Within RPBE ΔSCF on r2SCAN+rVV10 geometries, an F atom (bonded to C; one of 4 alike) of gaseous carbon tetrafluoride (CF4) (molecule in vacuo) is found to have a F 1s BE (vs. E_vac, one-point calibration to experiment) of 695.15 eV and a chemical shift ΔE_b of the fluorine 1s binding energy relative to fluorine bonded to hydrogen in HF vapour of 0.84 eV. An F atom (bonded to Si; one of 2 alike) of intact adsorbed SiF4 on bare, unpassivated (101̄0) AlN (θ = 1.08 nm⁻²) was studied in PBEsol ΔSCF on r2SCAN+rVV10 geometries (remark: its lab check passed, but had no case like this; at best metastable, as a reacted form is lower; less sure, as electrons probably drifted into a level that the hole pulls down), where its binding energy E_b of the fluorine 1s level with respect to the vacuum level of the surface without adsorbates (calibrated to one measured line) equals 693.81 eV. Within r2SCAN ΔSCF on r2SCAN+rVV10 geometries, an F atom (bonded to W; one of 3 alike) of intact adsorbed WF6 on pristine rhodium (111) substrate (θ = 1.01 nm⁻²) (remark: its lab check passed, but had no case like this) is found to have a F 1s core-level binding energy relative to E_F (calibrated against one experimental peak) of 683.64 eV. An F atom (in F5W; bonded to W, and to Zr of the surface; F-W 2.08 Å, F-surface Zr 2.14 Å) of reacted WF6 (split into F5W (on O and Zr) and F (on Zr)) on bare monoclinic ZrO2(-111) (coverage 0.75 per nm²) was studied in HSE06 ΔSCF on r2SCAN+rVV10 geometries (remark: its lab check passed, but had no case like this; other products may be lower), where its binding energy E_b of the fluorine 1s level with respect to the vacuum level of the surface without adsorbates (calibrated to one measured line) equals 689.99 eV. An F atom (bonded to Mo, and to Ru of the surface; F-Mo 1.98 Å, F-surface Ru 2.15 Å; one of 3 alike) of intact adsorbed MoF6 on pristine ruthenium (0001) substrate (θ = 0.99 nm⁻²) was studied in RPBE ΔSCF on r2SCAN+rVV10 geometries (remark: its lab check passed, but had no case like this; at best metastable, as a reacted form is lower), where its F 1s core-level binding energy relative to E_F (calibrated against one experimental peak) equals 683.94 eV. Within r2SCAN ΔSCF on r2SCAN+rVV10 geometries, an F atom (bonded to C; one of 3 alike) of intact adsorbed hexafluorobutadiene on pristine molybdenum (110) substrate (θ = 0.89 nm⁻²) (remark: its lab check passed, but had no case like this; at best metastable, as a reacted form is lower) is found to have a F 1s core-level binding energy relative to E_F (calibrated against one experimental peak) of 686.01 eV. An F atom (in a molecule with no bond to the surface; bonded to C; one of 6 alike) of intact adsorbed hexafluoroacetylacetone (enol) on α-cristobalite SiO2(101) with 4.9 single silanols per nm² (coverage 0.61 per nm²) was studied in HSE06 ΔSCF on r2SCAN+rVV10 geometries (remark: its lab check passed, but had no case like this), where its binding energy E_b of the fluorine 1s level with respect to the vacuum level of the surface without adsorbates (calibrated to one measured line) equals 694.56 eV. An F atom (bonded to C; F-C 1.34 Å; one of 2 alike) of intact adsorbed hexafluorobutadiene on bare CoSi2(111), ending in a Si-Co-Si trilayer (coverage 0.91 per nm²) was studied in r2SCAN ΔSCF on r2SCAN+rVV10 geometries (remark: its lab check passed, but had no case like this; at best metastable, as a reacted form is lower), where its F 1s core-level binding energy relative to E_F (calibrated against one experimental peak) equals 686.42 eV. An F atom (bonded to Ta; F-Ta 1.84 Å; one of 3 alike) of gaseous tantalum pentafluoride (TaF5) (molecule in vacuo) was studied in HSE06 ΔSCF on r2SCAN+rVV10 geometries (remark: its lab check passed, but lacked some of these elements), where its F 1s BE (vs. E_vac, one-point calibration to experiment) equals 693.48 eV and its chemical shift ΔE_b of the fluorine 1s binding energy relative to fluorine bonded to hydrogen in HF vapour equals -0.83 eV. Within r2SCAN ΔSCF on r2SCAN+rVV10 geometries, an F atom (bonded to Ir of the surface; one of 3 alike) of reacted ClF3 (split into Cl (on Ir) and 3 × F (on Ir)) on pristine iridium (111) substrate (θ = 0.98 nm⁻²) (remark: its lab check passed, but had no case like this; other products may be lower) is found to have a F 1s core-level binding energy relative to E_F (calibrated against one experimental peak) of 681.78 eV. An F atom (bonded to F; one of 2 alike) of gaseous fluorine (F2) (molecule in vacuo) was studied in HSE06 ΔSCF on r2SCAN+rVV10 geometries, where its F 1s BE (vs. E_vac, one-point calibration to experiment) equals 696.73 eV and its chemical shift ΔE_b of the fluorine 1s binding energy relative to fluorine bonded to hydrogen in HF vapour equals 2.42 eV. An F atom (bonded to Ta, and to Si of the surface) of intact adsorbed TaF5 on clean Si(100)-p(2×2) with buckled dimers (θ = 0.85 nm⁻²) was studied in HSE06 ΔSCF on r2SCAN+rVV10 geometries (remark: its lab check passed, but had no case like this; partly dissociated, with a bond stretched by over 18%), where its binding energy E_b of the fluorine 1s level with respect to the vacuum level of the surface without adsorbates (calibrated to one measured line) equals 691.18 eV. Within PBEsol ΔSCF on r2SCAN+rVV10 geometries, a surface F atom (bonded to 2 Hf; 0.5 Å below the adsorbate-free surface's top heavy atom) beside intact adsorbed SiMe3(NMe2) on fluorinated monoclinic HfO₂(1̄11) surface (18.3 F/nm²) (θ = 0.76 nm⁻²) (remark: its lab check passed, but had no case like this; the surface is metastable, as it has a lower form; a bond of the surface opens) is found to have a binding energy E_b of the fluorine 1s level with respect to the vacuum level of the surface without adsorbates (calibrated to one measured line) of 691.77 eV. Within RPBE ΔSCF on r2SCAN+rVV10 geometries, an F atom (bonded to W, and to Si of the surface; F-W 2.25 Å, F-surface Si 1.68 Å) of intact adsorbed WF6 on clean NiSi(010) surface (indexed in Pnma with b as the shortest axis) (θ = 0.89 nm⁻²) (remark: its lab check passed, but had no case like this; the thin slab distorts; the surface is metastable, as it has a lower form; partly dissociated, with a bond stretched by over 18%; at best metastable, as a reacted form is lower) is found to have a F 1s core-level binding energy relative to E_F (calibrated against one experimental peak) of 685.90 eV. An F atom (bonded to C; F-C 1.34 Å; one of 3 alike) of gaseous hexafluoroacetylacetone (enol) (Hhfac) (molecule in vacuo) was studied in r2SCAN ΔSCF on r2SCAN+rVV10 geometries, where its F 1s BE (vs. E_vac, one-point calibration to experiment) equals 694.52 eV, its chemical shift ΔE_b of the fluorine 1s binding energy relative to fluorine bonded to hydrogen in HF vapour equals 0.22 eV, its initial-state contribution to the F 1s core-level shift relative to F bonded to H in gas-phase HF equals 1.80 eV and its screening contribution to the F 1s binding energy shift with respect to F bound to H in gaseous HF equals -1.58 eV. An F atom (in F5Mo; bonded to Mo, and to Al of the surface; F-Mo 2.20 Å, F-surface Al 1.83 Å; one of 2 alike) of reacted MoF6 (split into F5Mo (on Al and Ru) and F (on Al and Ru)) on bare, unpassivated (110) RuAl (θ = 1.00 nm⁻²) was studied in r2SCAN ΔSCF on r2SCAN+rVV10 geometries (remark: its lab check passed, but had no case like this; other products may be lower), where its F 1s core-level binding energy relative to E_F (calibrated against one experimental peak) equals 684.48 eV.